1. Zn₂SnO₄ (P₄₁₂₂) doped with Sb on 3.12% of the Zn sites (7.7×10²⁰ cm⁻³), neutral dopant in a periodic supercell, site coordinated by 4 O, undoped r2SCAN lattice parameters, site symmetry 2, without SOC: TASK on r2SCAN geometries (remark: not checked against measurements) theoretical mean energy of the in-gap impurity band above the valence band maximum 1.06 eV, theoretical lower edge of the impurity band (IB) in the bandgap relative to EV 0.88 eV, theoretical upper limit of the impurity-induced band of gap states above the valence band maximum (VBM) 1.11 eV, electron occupancy of the impurity band in the bandgap 100 %, projection of the in-gap impurity band onto the Sb atom 28 %, projection of the in-gap impurity band onto the atoms adjacent to Sb 49 %